First-principles data

formula & symmetry & case & theory & result \\
\hline
MnRuSbTi & F$\bar{4}$3m & - & DFT-r2SCAN & electron Fröhlich coupling constant 0.281; electron polaron binding energy 12 meV; electron polaron effective mass 0.61 mₑ; hole–LO-phonon Fröhlich coupling α$_h$ 0.233; E$_b$ (hole polaron) 9.7 meV; hole polaron effective mass 0.44 mₑ \\
BeGeN2 & Pna21 & holes & r2SCAN + spin-orbit coupling & thermoelectric power at 900 K and a carrier density of 1e+18 cm⁻³ 760 uV/K; thermoelectric power at 900 K and a carrier density of 1e+19 cm⁻³ 562 uV/K; thermoelectric power at 900 K and a carrier density of 1e+20 cm⁻³ 366 uV/K; thermoelectric power at 900 K and a carrier density of 1e+21 cm⁻³ 182 uV/K \\